First-principles data

freestanding (100)-oriented nonpolar Pbcn ZrO2 thin film with a thickness of 2 cation layers, orientation given in the axes of a 5.0 × 5.6 × 5.2 Å cell, both faces clean by HSE06 on r²SCAN+rVV10 geometries (remark: not checked against measurements) => energy of the crystal that it was cut from relative to the bulk monoclinic (P21/c) phase 112.1 meV per cation
freestanding (011)-oriented Hf0.5Zr0.5O2 thin film 8 cation layers thick, cut from the ferroelectric orthorhombic Pca2_1 phase, polar axis along c, alternating Hf and Zr planes, 1 H2O adsorbed per 37 Å² surface cell on each side by PBEsol on r²SCAN+rVV10 geometries (remark: not checked against measurements) => energy of the crystal that it was cut from relative to the bulk monoclinic (P21/c) phase 55.2 meV per cation
a free-standing (011) film of 8 cation layers cut from polar orthorhombic (Pca21) HfO2, polar axis c, with 1 HF taken up on each face per 37 Å² cell by r²SCAN on r²SCAN+rVV10 geometries (remark: not checked against measurements) => energy of the crystal that it was cut from relative to the bulk monoclinic (P21/c) phase 61.7 meV per cation